DFT results

| compound | system | theory | remark | result |
|---|---|---|---|---|
| bare C54-TiSi2(001) slab | reaction C4H10O3P* + H2O → BuPO3H2 + OH* at a full inhibitor layer of butylphosphonic acid (bound by BuPO3H2 → PC4H10O3* + H*; 3.8 per nm²), cell footprint 1.57 nm², gas pressure set to 10 Pa | transition-state theory on rev-vdW-DF2//r2SCAN+rVV10 | r2SCAN+rVV10 missed its lab check on layers' densities and losses; includes a rearrangement of the surface; the saddle may be that of another motion; the slab has a lower form | Ea(from adsorbed state, 250 °C) in the Arrhenius rate law 0.88 eV; log10 k_fwd (k_fwd in s⁻¹, adsorbed reactant) at 250 °C 5.2 |
| hydrogen-passivated Si0.5Ge0.5(100)-(2×1) surface with a single H on every dimer atom | reaction Ge-H* + Si3H8 → Ge-SiH(SiH3)2* + H2, cell footprint 1.22 nm², gas pressure set to 10 Pa | transition-state theory on HSE06-D3(BJ)//r2SCAN+rVV10 | r2SCAN+rVV10 missed its lab check on sticking probabilities; one random arrangement of the alloy | Ea(from adsorbed state, 250 °C) in the Arrhenius rate law 1.85 eV; log10 k_fwd (k_fwd in s⁻¹, adsorbed reactant) at 250 °C -5.2; common logarithm of the rate coefficient for the reverse process (per second) at 250 °C -10.2; log10 of the reaction probability per surface collision at 250 °C -16.5 |
| Ru(10-10) (clean surface) | reaction Ru(EtCp)2 → C14H17Ru* + H* (by C-H scission; Ru(EtCp)2 = bis(ethylcyclopentadienyl)ruthenium) at a full inhibitor layer of (dimethylamino)trimethylsilane (bound by SiMe3(NMe2) → SiC5H14N* + ½ H2; 2.2 per nm²), less one molecule per cell,, cell footprint 0.92 nm², gas pressure set to 10 Pa | transition-state theory on rev-vdW-DF2//r2SCAN+rVV10 | not checked against measurements; crowded by its periodic images; its electronic state is in doubt; r2SCAN+rVV10's magnetism here may be an artefact; with estimated vibrations | Ea(from adsorbed state, 250 °C) in the Arrhenius rate law 0.42 eV; log10 k_fwd (k_fwd in s⁻¹, adsorbed reactant) at 250 °C 9.6 |
| pristine TiN(100) | reaction C2H5* + H2 → C2H6 + H* at a full inhibitor layer of iodoethane (bound by EtI → C2H5* + I*; 1.7 per nm²), cell footprint 1.78 nm², gas pressure set to 10 Pa | transition-state theory on rev-vdW-DF2//r2SCAN+rVV10 | r2SCAN+rVV10 missed its lab check on layers' densities and losses | Ea(from adsorbed state, 250 °C) in the Arrhenius rate law 0.61 eV; log10 k_fwd (k_fwd in s⁻¹, adsorbed reactant) at 250 °C 6.0; common logarithm of the rate coefficient for the reverse process (per second) at 250 °C 3.8; Arrhenius-form activation energy for release of the gaseous product from the surface at 250 °C 0.37 eV; log10 of the desorption rate constant of the gaseous product in s⁻¹ at 250 °C 11.8; log10 of the reaction probability per surface collision at 250 °C -7.6 |
| methylated amorphous SiO2 (a model of SiOCH), with 2.8 Si-CH3 and 1.4 OH per nm², carrying the product of O-H* + Mo(NMe2)4 → O-Mo(NMe2)3* + HNMe2 | reaction Mo(NMe2)3* + H2 → MoH(NMe2)2* + HNMe2, cell footprint 1.45 nm², gas pressure set to 10 Pa | transition-state theory on HSE06-D3(BJ)//r2SCAN+rVV10 | not checked against measurements; a bond of the adsorbed molecule is much longer than in the gas; one patch of a glass that a learned potential made; the reference surface isn't in its lowest form; the reference surface relaxed to a lower form; the slab may have a lower form | Ea(from adsorbed state, 250 °C) in the Arrhenius rate law 1.01 eV; log10 k_fwd (k_fwd in s⁻¹, adsorbed reactant) at 250 °C 3.1 |
| W(110) (clean surface) | reaction HfCp2Cl2 → Hf(C5H5)2Cl* + Cl* (HfCp2Cl2 = dichlorobis(cyclopentadienyl)hafnium) at a full inhibitor layer of butanethiol (bound by BuSH → C4H9S* + ½ H2; 6.1 per nm²), less one molecule per cell,, cell footprint 1.48 nm², gas pressure set to 10 Pa | transition-state theory on rev-vdW-DF2//r2SCAN+rVV10 | not checked against measurements; from a constrained structure, not a true saddle; its electronic state is in doubt; the reference layer relaxed to a lower form; with estimated vibrations | Ea(from adsorbed state, 250 °C) in the Arrhenius rate law 1.54 eV; log10 k_fwd (k_fwd in s⁻¹, adsorbed reactant) at 250 °C -2.9; base-10 logarithm of the per-site forward rate in s⁻¹ at 250 °C, assuming no reverse reaction -12.1 |
| Cu(110) (clean surface) | reaction [C4H9S]* + HfCl4 → Cl* + [C4H9S]HfCl3 at a full inhibitor layer of butanethiol (bound by BuSH → C4H9S* + ½ H2; 5.6 per nm²), cell footprint 1.08 nm², gas pressure set to 10 Pa | transition-state theory on r2SCAN+rVV10 | not checked against measurements; from a constrained structure, not a true saddle; the top may be a constrained point on the way into the layer; with estimated vibrations | Ea(from adsorbed state, 250 °C) in the Arrhenius rate law 1.46 eV; log10 of the prefactor of the reaction from the adsorbed state in s⁻¹ at 250 °C 12.1; log10 k_fwd (k_fwd in s⁻¹, adsorbed reactant) at 250 °C -2.0; log10 of the reaction probability per surface collision at 250 °C -16.4 |
| chlorinated monoclinic HfO2(-111), with 2.3 terminal Cl and 6.9 bridging Cl per nm² | reaction Cl* + Hf(OtBu)4 → OtBu* + HfCl(OtBu)3 (Hf(OtBu)4 = tetrakis(tert-butoxo)hafnium), 1.31 nm² cell, gas at 10 Pa | transition-state theory on ωB97M-V//r2SCAN+rVV10 | r2SCAN+rVV10 missed its lab check on sticking probabilities; a higher saddle may lie on the way; crowded by its periodic images; includes the strain of a crowded layer | Ea(from adsorbed state, 250 °C) in the Arrhenius rate law 2.23 eV; log10 k_fwd (k_fwd in s⁻¹, adsorbed reactant) at 250 °C -12.8; common logarithm of the rate coefficient for the reverse process (per second) at 250 °C -12.1; log10 of the reaction probability per surface collision at 250 °C -22.0 |